Simulation summary

r2SCAN meta-GGA run on Hf2CuAuGa2 [P3m1, no. 156] finished: Hf 5d orbital occupancy per atom = 3.1, occupied Hf 5d band center relative to the Fermi level = -2.61 eV, Cu 3d orbital occupancy per atom = 9.6, occupied Cu 3d band center relative to the Fermi level = -3.57 eV, Au 5d orbital occupancy per atom = 9.4, occupied Au 5d band center relative to the Fermi level = -5.85 eV
r2SCAN meta-GGA run on Y3Ni2Ga4 [C2/m, no. 12] finished: Y 4d orbital occupancy per atom = 2.1, occupied Y 4d band center relative to the Fermi level = -2.35 eV, Ni 3d orbital occupancy per atom = 8.9, occupied Ni 3d band center relative to the Fermi level = -1.66 eV, Ga 4s orbital occupancy per atom = 1.1, occupied Ga 4s band center relative to the Fermi level = -6.60 eV
r2SCAN meta-GGA run on La2YRh [Cmcm, no. 63] finished: Rh 4d orbital occupancy per atom = 8.3, occupied Rh 4d band center relative to the Fermi level = -2.58 eV
r2SCAN+rVV10 run on CsPaH2Br8 [P-1, no. 2] finished: Cs 5p orbital occupancy per atom = 6.0, normalized first moment of the occupied Cs 5p projected density of states about the VBM = -6.51 eV, Pa 6d orbital occupancy per atom = 2.6, Pa 5f orbital occupancy per atom = 1.6, normalized first moment of the occupied Pa 5f projected density of states about the VBM = -0.94 eV, H 1s orbital occupancy per atom = 0.5
r2SCAN+U+rVV10 run on KDyVCl6 [P-31c, no. 163] finished: K 3p orbital occupancy per atom = 6.0, normalized first moment of the occupied K 3p projected density of states about the VBM = -13.11 eV, Dy 5d orbital occupancy per atom = 1.6, V 3d orbital occupancy per atom = 3.6, normalized first moment of the occupied V 3d projected density of states about the VBM = -0.82 eV, Cl 3p orbital occupancy per atom = 5.5
r2SCAN+rVV10 run on C10H12Br2O2 [P-1, no. 2] finished: Br 4p orbital occupancy per atom = 5.1, normalized first moment of the occupied Br 4p projected density of states about the VBM = -2.46 eV
r2SCAN meta-GGA run on PdPtCu2 [Fm-3m, no. 225] finished: Pd 4d orbital occupancy per atom = 9.5, occupied Pd 4d band center relative to the Fermi level = -2.45 eV, Pt 5d orbital occupancy per atom = 9.2, occupied Pt 5d band center relative to the Fermi level = -2.64 eV, Cu 3d orbital occupancy per atom = 9.7, occupied Cu 3d band center relative to the Fermi level = -2.11 eV
r2SCAN meta-GGA run on Sc3Cu8 [C2/m, no. 12] finished: Sc 3d orbital occupancy per atom = 2.1, occupied Sc 3d band center relative to the Fermi level = -2.43 eV, Cu 3d orbital occupancy per atom = 9.7, occupied Cu 3d band center relative to the Fermi level = -3.34 eV
r2SCAN meta-GGA run on LaCo3Ga2 [P6/mmm] finished: La 5d orbital occupancy per atom = 2.4, occupied La 5d band center relative to the Fermi level = -2.86 eV, La 4f orbital occupancy per atom = 0.2, occupied La 4f band center relative to the Fermi level = -1.76 eV, Co 3d orbital occupancy per atom = 7.8, occupied Co 3d band center relative to the Fermi level = -2.16 eV
r2SCAN+rVV10 run on ZrPTe [P4/nmm] finished: Te 5p orbital occupancy per atom = 4.4, occupied Te 5p band center relative to the Fermi level = -3.31 eV
r2SCAN+rVV10 run on Rb2Cu2AuBr6 [C2/m, no. 12] finished: Br 4p orbital occupancy per atom = 5.5, occupied Br 4p band center relative to the Fermi level = -3.24 eV
r2SCAN meta-GGA run on Mg2In2Sn [C2/c, no. 15] finished: Sn 5p orbital occupancy per atom = 3.3, occupied Sn 5p band center relative to the Fermi level = -2.82 eV